Calculated properties

Within hybrid DFT (HSE06), boron replacing silicon in 3C-silicon carbide (3C polytype, charge 0, spin 1/2, about C3v symmetry, nucleus: C with 3 Si at 1.86 Å, with the most spin) is found to have an isotropic ¹³C hyperfine coupling constant of 82.3 MHz, a dipolar ¹³C hyperfine coupling constant T (A∥ = a_iso + 2T) of 52.9 MHz, a Voronoi spin population of the atom of 0.593 electrons, a spin-up minus spin-down s occupation in the atom's PAW sphere of 0.022 electrons and a p-orbital spin population in the atom's PAW sphere of 0.300 electrons.
Al on C's site in C [Fd-3m] (charge 0, spin 1/2, about C3v symmetry, nucleus: C with 4 C at 1.50 to 1.56 Å, 1.5 Å from the atom with the most spin, mean of 3 alike) was studied in DD-PBE0 on HSE06 geometries, where its isotropic ¹³C hyperfine coupling constant equals -9.86 MHz, its dipolar ¹³C hyperfine coupling constant T (A∥ = a_iso + 2T) equals 3.25 MHz and its Voronoi spin population of the atom equals 0.015 electrons.